Calculated properties

Ba3B2Se6 (C2/m)
functional: r2SCAN+rVV10
B/G: 2.81
longitudinal sound velocity vL: 3.08 km s⁻¹
speed of sound (transverse waves): 1.51 km s⁻¹
vm: 1.70 km s⁻¹
Debye temperature (ΘD): 163 K
minimal lattice thermal conductivity (k_min): 0.36 W/mK

PtPd3B (Immm)
functional: DFT (r2SCAN)
remark: metallic, and in good metals electrons carry most of the heat
B/G: 4.63
longitudinal sound velocity vL: 4.40 km s⁻¹
speed of sound (transverse waves): 1.80 km s⁻¹
vm: 2.04 km s⁻¹
Debye temperature (ΘD): 253 K
minimal lattice thermal conductivity (k_min): 0.78 W/mK

ordered Sr3Sb0.5P1.5 (P21/m)
functional: r2SCAN+rVV10
B/G: 1.92
longitudinal sound velocity vL: 4.20 km s⁻¹
speed of sound (transverse waves): 2.33 km s⁻¹
vm: 2.59 km s⁻¹
Debye temperature (ΘD): 238 K
minimal lattice thermal conductivity (k_min): 0.47 W/mK

TiCoLa2O6 (P21/c)
functional: r2SCAN+U
B/G: 2.22
longitudinal sound velocity vL: 6.40 km s⁻¹
speed of sound (transverse waves): 3.39 km s⁻¹
vm: 3.79 km s⁻¹
Debye temperature (ΘD): 488 K
minimal lattice thermal conductivity (k_min): 1.4 W/mK

Gd6C3Cl5 (C2/m)
functional: DFT (r2SCAN)
remark: metallic, and in good metals electrons carry most of the heat
B/G: 1.54
longitudinal sound velocity vL: 3.94 km s⁻¹
speed of sound (transverse waves): 2.32 km s⁻¹
vm: 2.57 km s⁻¹
Debye temperature (ΘD): 273 K
minimal lattice thermal conductivity (k_min): 0.61 W/mK

RhAcTeO6 (P312)
functional: DFT (r2SCAN)
B/G: 2.85
longitudinal sound velocity vL: 5.43 km s⁻¹
speed of sound (transverse waves): 2.65 km s⁻¹
vm: 2.98 km s⁻¹
Debye temperature (ΘD): 365 K
minimal lattice thermal conductivity (k_min): 1.0 W/mK

Al2NiHf (Cmcm)
functional: DFT (r2SCAN)
remark: metallic, and in good metals electrons carry most of the heat
B/G: 1.75
longitudinal sound velocity vL: 5.70 km s⁻¹
speed of sound (transverse waves): 3.24 km s⁻¹
vm: 3.61 km s⁻¹
Debye temperature (ΘD): 432 K
minimal lattice thermal conductivity (k_min): 1.1 W/mK

Pd5Sr2P2 (P4/mmm)
functional: DFT (r2SCAN)
remark: metallic, and in good metals electrons carry most of the heat
B/G: 2.47
longitudinal sound velocity vL: 4.44 km s⁻¹
speed of sound (transverse waves): 2.28 km s⁻¹
vm: 2.55 km s⁻¹
Debye temperature (ΘD): 290 K
minimal lattice thermal conductivity (k_min): 0.73 W/mK

WRu2Si (P4/mmm)
functional: DFT (r2SCAN)
remark: metallic, and in good metals electrons carry most of the heat
B/G: 1.97
longitudinal sound velocity vL: 6.41 km s⁻¹
speed of sound (transverse waves): 3.53 km s⁻¹
vm: 3.93 km s⁻¹
Debye temperature (ΘD): 492 K
minimal lattice thermal conductivity (k_min): 1.3 W/mK

LaZrIr2Al (I-4m2)
functional: DFT (r2SCAN)
remark: metallic, and in good metals electrons carry most of the heat
B/G: 12.0
longitudinal sound velocity vL: 3.83 km s⁻¹
speed of sound (transverse waves): 1.05 km s⁻¹
vm: 1.20 km s⁻¹
Debye temperature (ΘD): 130 K
minimal lattice thermal conductivity (k_min): 0.44 W/mK

NiCo (P-6m2)
functional: DFT (r2SCAN)
remark: metallic, and in good metals electrons carry most of the heat
B/G: 2.24
longitudinal sound velocity vL: 6.25 km s⁻¹
speed of sound (transverse waves): 3.31 km s⁻¹
vm: 3.70 km s⁻¹
Debye temperature (ΘD): 501 K
minimal lattice thermal conductivity (k_min): 1.5 W/mK

Sb3AsS6 (P21/m)
functional: r2SCAN+rVV10
B/G: 3.19
longitudinal sound velocity vL: 2.96 km s⁻¹
speed of sound (transverse waves): 1.39 km s⁻¹
vm: 1.57 km s⁻¹
Debye temperature (ΘD): 160 K
minimal lattice thermal conductivity (k_min): 0.38 W/mK

Ir4AgS8 (C2/m)
functional: DFT (r2SCAN)
remark: metallic, and in good metals electrons carry most of the heat
B/G: 2.23
longitudinal sound velocity vL: 4.82 km s⁻¹
speed of sound (transverse waves): 2.55 km s⁻¹
vm: 2.85 km s⁻¹
Debye temperature (ΘD): 327 K
minimal lattice thermal conductivity (k_min): 0.82 W/mK

Zr3Fe2Rh (P4/mmm)
functional: DFT (r2SCAN)
remark: metallic, and in good metals electrons carry most of the heat
B/G: 2.50
longitudinal sound velocity vL: 4.92 km s⁻¹
speed of sound (transverse waves): 2.51 km s⁻¹
vm: 2.81 km s⁻¹
Debye temperature (ΘD): 327 K
minimal lattice thermal conductivity (k_min): 0.84 W/mK

ErCsP4O12 (P21/c)
functional: DFT (r2SCAN)
B/G: 1.61
longitudinal sound velocity vL: 5.41 km s⁻¹
speed of sound (transverse waves): 3.15 km s⁻¹
vm: 3.50 km s⁻¹
Debye temperature (ΘD): 439 K
minimal lattice thermal conductivity (k_min): 1.2 W/mK

Mo5W2V5 (C2/m)
functional: DFT (r2SCAN)
remark: metallic, and in good metals electrons carry most of the heat
B/G: 2.84
longitudinal sound velocity vL: 5.92 km s⁻¹
speed of sound (transverse waves): 2.89 km s⁻¹
vm: 3.25 km s⁻¹
Debye temperature (ΘD): 396 K
minimal lattice thermal conductivity (k_min): 1.1 W/mK

Sr8PdPt2 (C2/m)
functional: DFT (r2SCAN)
remark: metallic, and in good metals electrons carry most of the heat
B/G: 1.96
longitudinal sound velocity vL: 3.01 km s⁻¹
speed of sound (transverse waves): 1.66 km s⁻¹
vm: 1.85 km s⁻¹
Debye temperature (ΘD): 161 K
minimal lattice thermal conductivity (k_min): 0.30 W/mK

CuRuSc2 (P4/mmm)
functional: DFT (r2SCAN)
remark: metallic, and in good metals electrons carry most of the heat
B/G: 2.26
longitudinal sound velocity vL: 5.39 km s⁻¹
speed of sound (transverse waves): 2.84 km s⁻¹
vm: 3.18 km s⁻¹
Debye temperature (ΘD): 370 K
minimal lattice thermal conductivity (k_min): 0.94 W/mK

ordered Sr1.25Ca0.75Si (Pm)
functional: DFT (r2SCAN)
B/G: 1.54
longitudinal sound velocity vL: 4.71 km s⁻¹
speed of sound (transverse waves): 2.78 km s⁻¹
vm: 3.08 km s⁻¹
Debye temperature (ΘD): 291 K
minimal lattice thermal conductivity (k_min): 0.58 W/mK

VLuO4 (P4/nbm)
functional: DFT (r2SCAN)
B/G: 2.80
longitudinal sound velocity vL: 5.81 km s⁻¹
speed of sound (transverse waves): 2.86 km s⁻¹
vm: 3.21 km s⁻¹
Debye temperature (ΘD): 427 K
minimal lattice thermal conductivity (k_min): 1.3 W/mK

CuAuO2 (C2/m)
functional: DFT (r2SCAN)
remark: metallic, and in good metals electrons carry most of the heat
B/G: 2.35
longitudinal sound velocity vL: 3.55 km s⁻¹
speed of sound (transverse waves): 1.85 km s⁻¹
vm: 2.07 km s⁻¹
Debye temperature (ΘD): 264 K
minimal lattice thermal conductivity (k_min): 0.74 W/mK

Co2ZnSn4 (R-3m)
functional: DFT (r2SCAN)
remark: metallic, and in good metals electrons carry most of the heat
B/G: 2.05
longitudinal sound velocity vL: 4.39 km s⁻¹
speed of sound (transverse waves): 2.39 km s⁻¹
vm: 2.66 km s⁻¹
Debye temperature (ΘD): 297 K
minimal lattice thermal conductivity (k_min): 0.71 W/mK

AlIrCoV (F-43m)
functional: DFT (r2SCAN)
B/G: 2.17
longitudinal sound velocity vL: 5.89 km s⁻¹
speed of sound (transverse waves): 3.14 km s⁻¹
vm: 3.51 km s⁻¹
Debye temperature (ΘD): 445 K
minimal lattice thermal conductivity (k_min): 1.2 W/mK

ZnPd4La2Si3 (P-4m2)
functional: DFT (r2SCAN)
remark: metallic, and in good metals electrons carry most of the heat
B/G: 3.47
longitudinal sound velocity vL: 4.73 km s⁻¹
speed of sound (transverse waves): 2.16 km s⁻¹
vm: 2.43 km s⁻¹
Debye temperature (ΘD): 274 K
minimal lattice thermal conductivity (k_min): 0.72 W/mK